According to PBE, B2 TiRu has an electronic DOS in a window of about ±0.2 eV centered on the Fermi energy of 0.269 states/eV per atom, an avg. Fermi velocity vF of 6.634 10⁵ m/s, a Drude ħω_p (rms average over x, y and z) of 4.947 eV and a (ρλ)_avg over directions of 14.63 10⁻¹⁶ Ω m².
At the PBEsol level, zinc-blende BeSe [F-43m] (-0.75% biaxial strain in the (001) plane) shows a mh* (harmonic average over directions) of 0.351 m0, a VRH shear modulus G of 54.83 GPa, a Young's modulus (Voigt–Reuss–Hill average) of 134.9 GPa, a strain energy Es of 1.157 meV/atom and an average in-plane normal stress (+ tensile, − compressive) of -1.093 GPa.